Computed values

Ga_As point defect close to the Al2O3/GaAs(001) interface, As-terminated on the GaAs side, 6.5 Å into the GaAs from interface 2, the lower As-terminated (001) face of GaAs against Al2O3, at a site bonded to 4 Ga by HSE (remark: one site in one model; this method missed its lab check) -> isotropic Ga-69 hyperfine coupling of the atom with the most spin (charge state +1) -73.6 MHz